Simulation summary

r2SCAN gives a (310) slab of rutile SnO₂ (P4₂/mnm, #136) an E_surf of 1.64 J/m2. Boltzmann equation in r2SCAN gives ordered Mg₀.₅Cd₀.₅O (R3̄m, #166) a relative coherence contribution to the lattice thermal conductivity at 300 K (r2SCAN) of 3.80 %, a κL,max/κL,min at 300 K (r2SCAN, BTE) of 1.12, a 300 K lattice thermal conductivity (LTC) in the lowest-κ direction from r2SCAN Boltzmann transport calculations of 8.11 W/m·K, an average frequency-normalised phonon broadening at 300 K at the r2SCAN level of 2.5 % and a BTE-calculated mean phonon thermal conductivity κph at 300 K using the r²SCAN functional of 8.74 W/m·K. PBEsol gives 15R-ZnS (temperature: 300) a phonon contribution to the thermal conductivity along c at 300 K (Peierls–Boltzmann equation, GGA-PBEsol) of 36.45 W/m·K. In the lab, ZnS (phase not stated) shows a thermal conductivity of 27 W/(m K) (polycrystal, CVD, multispectral grade). r2SCAN+rVV10 predicts that Zr₂(PO₄)₂(SeO₄) (Pc, #7) has a formation energy from the elements of -2.53 eV per atom. HSE06 gives YCuW₂O₈ (P2/c, #13) a theoretical VBM–CBM gap of 2.10 eV. r2SCAN predicts that a (131) slab of Ho₆BeS₅ (C2/m, #12) has an E_surf of 0.83 J/m2. r2SCAN gives Ag2In (C2/c) an electrical resistivity due to phonon scattering at 300 K in the direction of highest conductivity (r²SCAN plus any spin-orbit coupling correction) of 6.76 μΩ cm. an independent-particle absorption spectrum (r2SCAN, shifted to HSE06's gap) gives Dy₆NpO₁₂ (R3̄, #148) (remark: 4f levels left out) a theoretical optical absorption edge minus bandgap of 0.45 eV.